Calculated properties

r²SCAN+D3(BJ) run on LuSBr (Pmmn), I substituting for S, 1 in 8 finished: calculated widest gap near the Fermi level = 2.911 eV, calculated gap between filled and empty levels = 0.000 eV
DFT (r2SCAN) run on wolframite-type InTaO4, Ge replacing In (GeIn), 1 of 4 replaced finished: net spin moment of the cell = 1 μB, largest spin moment on one atom = 0.244 μB
PET-MAD-S 1.6 (machine-learned potential) run on Ti2GaC MAX phase, F replacing C (FC), 1 of 8 replaced finished: substitution energy = -1.25 eV
mBEEF run on SrHOI (P63mc), Te replacing I (TeI), 1 of 8 replaced finished: calculated widest gap near the Fermi level = 3.397 eV, calculated gap between filled and empty levels = 0.000 eV
WC run on Sr2MnAsO6 (I4/m) finished: largest spin moment on one atom = 3.443 μB
DFT-PBEsol run on CrTi2Te4 (C2/m), (110)-oriented surface, thickness t = 7.2 Å finished: density of states within about 0.2 eV of the Fermi level = 0.685 states/eV per atom, spin polarisation near the Fermi level = -14.99 %, largest spin moment on one atom = 3.350 μB
DFT-PBEsol run on ScCrO4 (I41/amd), (110)-oriented surface, thickness t = 7.2 Å finished: surface energy = 0.71 J/m2
DFT (r2SCAN) run on orthorhombic LaInO3 (Pnma), H substituting for O (3-fold site), 1 in 24 finished: lattice constant a = 5.979 Å, lattice constant b = 8.273 Å, lattice constant c = 5.743 Å, mean distance from the doped site to its 3 nearest neighbours = 2.280 Å, change in volume per atom = 0.903 %
hybrid DFT (HSE06) run on Cu2HgGeS2Se2 (Fmm2), (110) surface, 8.4 Å film finished: electron affinity = 5.70 eV
DFT-PBEsol run on GaAl3N3Sb, neutral Al monovacancy (VAl) (site 3 of 3) in a sheet, supercell size: 32 atoms finished: density of states within about 0.4 eV of the Fermi level = 0.289 states/eV per atom
WC run on La6Co2N (C2/m), (010)-oriented surface, thickness t = 7.7 Å finished: work function = 1.42 eV
hybrid DFT (HSE06) run on Mg5TiIr6 (Immm), (001)-oriented surface, thickness t = 6.5 Å (remark: doubtful: it includes the strain energy of another functional's geometry) finished: surface energy = 1.94 J/m2
mBEEF run on Ga2S3 (Cm), Ge replacing Ga (GeGa) (site 4 of 4), 1 of 12 replaced (remark: doubtful: it includes the strain energy of another functional's geometry) finished: substitution energy = 2.27 eV
hybrid DFT (HSE06) run on InAl2P3 (P3m1) finished: calculated widest gap near the Fermi level = 1.953 eV, calculated gap between filled and empty levels = 1.953 eV
MACE-MPA-0 (machine-learned potential) run on NiAu2 (C2/m), (001)-oriented surface, thickness t = 6.7 Å finished: surface energy = 0.96 J/m2
PBEsol+D3(BJ) run on monoclinic YbHO2 (remark: doubtful: a missing or small moment may come from starting with too little spin, or none) finished: calculated band gap = 0.00 eV
rMS-RPBEl run on RhPdIn2 (P4/mmm), Sn replacing In (SnIn), 1 of 16 replaced (remark: doubtful: it includes the strain energy of another functional's geometry) finished: substitution energy = 0.18 eV
hybrid DFT (HSE06) run on Mg2LaZn3 (P6/mmm), Hg replacing Zn (HgZn), 1 of 18 replaced finished: substitution energy = -0.34 eV
HSE12s run on BiSeO (I4/mmm), P replacing Se (PSe), 1 of 10 replaced finished: calculated widest gap near the Fermi level = 0.577 eV, calculated gap between filled and empty levels = 0.000 eV, net spin moment of the cell = 1 μB, largest spin moment on one atom = 0.204 μB
PET-OMAD-S (machine-learned potential) run on Y3Sc3RhPb2 (P-62m) finished: shear modulus (Hill average) = 29.44 GPa, Young's modulus (Hill average) = 76.55 GPa, elastic constant C11 = 100.3 GPa, elastic constant C12 = 38.39 GPa, elastic constant C13 = 54.58 GPa, elastic constant C33 = 78.89 GPa
MS-B86bl run on Rb2AgRhCl6 (Fm-3m), (110)-oriented surface, thickness t = 10.5 Å finished: electron affinity = 5.34 eV
DFT-PBEsol run on Rb2SbF5 (Cmcm), (001)-oriented surface, thickness t = 16.9 Å finished: ionization potential = 5.97 eV
r²SCAN+D3(BJ) run on Hf2SnS4Se2 (P3m1), neutral antisite Se on the S sublattice (SeS) (site 4 of 4), supercell size: 36 atoms finished: mean outward shift of the defect site's first shell of neighbours = 0.030 Å, largest shift of a host atom = 0.036 Å
rVV10 run on SO3 (P21/c), Si replacing S (SiS), 1 of 8 replaced finished: calculated widest gap near the Fermi level = 3.544 eV, calculated gap between filled and empty levels = 0.442 eV